First-principles data

Br6HoSb (C2, #5) | r2SCAN+rVV10 | nearest neighbours (Ho–Br) 2.78 Å | nearest neighbours (Sb–Br) 2.81 Å